Computed values

## 2H-MoSe2 [P63/mmc]
r2SCAN+rVV10 results
gap slope with pressure: -89.9 meV/GPa
calculated gap slope with log volume: 3.48 eV
calculated least direct gap slope with log volume: -0.68 eV
hydrostatic bulk modulus: 38.7 GPa
experiment: bulk modulus 45.7 GPa